Computed values

Rb₃ClBr₂ (P3̄m1)
functional: PBEsol
formation energy: -1.90 eV per atom

Cu₂CdHfSe₂Te₂ (Fmm2)
functional: HSE06
formation energy: -0.62 eV per atom

CsCdBiCl₆ (P312)
functional: r2SCAN
formation energy: -1.52 eV per atom

CsNaAu₂F₈ (Imm2)
functional: PET-MAD-S 1.6 (machine-learned potential)
formation energy: -1.88 eV per atom